Computed values

Within r2SCAN on r2SCAN+rVV10 geometries, a C atom (in C2H6In; bonded to 3 H and In; one of 2 alike) of reacted InMe3 (split into C2H6ClIn (with Cl from the slab, with no bond to the surface) and CH3 (on Si)) on (2×1)-reconstructed Si(100) surface with each dimer atom capped by one Cl (surface concentration Γ = 0.85 nm⁻²) (remark: other products may be lower) is found to have a ground-state Bader charge of C of -0.41 e, a Bader charge on C in the core-hole state, including the charge of the hole of -1.21 e and a Bader electron gain ΔN of the adsorbate in response to core ionization (overestimates the transferred charge) of 0.18.